First-principles data

We ran optB86b-vdW on a NaCl-type scandium monosulphide(110) slab (t_film = 7.3 Å) and found that its N(E) within ~0.2 eV of E_F is 0.627 states/eV per atom. We ran r2SCAN on the (110) surface of LiCrRu2 in Fm-3m (8.2 Å film) (remark: doubtful) and found that its N(E) within ~0.2 eV of E_F is 0.929 states/eV per atom. When a trigonal NiAgIn3(11-20) slab in P3m1 (t_film = 7.0 Å) is calculated with r2SCAN+rVV10 (remark: doubtful), the N(E) within ~0.2 eV of E_F is 0.445 states/eV per atom. We ran PBE on a tetragonal TaNb2C3(001) slab in I4/mmm (t_film = 20.2 Å) and found that its N(E) within ~0.2 eV of E_F is 0.328 states/eV per atom. When a monoclinic Pt3S2Se4(010) slab in C2/m (t_film = 7.4 Å) is calculated with PBEsol, the N(E) within ~0.2 eV of E_F is 0.417 states/eV per atom. We ran PBE on rock-salt aluminium arsenide and found that its N(E) within ~0.2 eV of E_F is 0.399 states/eV per atom and its average band velocity magnitude at E_F is 7.529 10⁵ m/s. We ran LDA on monoclinic CoPdSi2 in P2_1 and found that its N(E) within ~0.2 eV of E_F is 0.421 states/eV per atom. When cubic MgEu in Pm-3m is calculated with PW91 (remark: doubtful), the N(E) within ~0.2 eV of E_F is 1.452 states/eV per atom and the spin polarization P close to the Fermi level is 51.05 %.